First-principles data

[r2SCAN+U] Sr3Mn2IrO9 (P-3m1): density of electronic states at εF = 0.28 per eV per atom